| Formula | Space group | System | Method | DOS near E$_{F}$ (about ±0.4 eV) [states/eV per atom] |
|---|---|---|---|---|
| V-Zn compound V$_{3}$Zn | Pm$\bar{3}$m | no spin | optB88-vdW | 1.279 |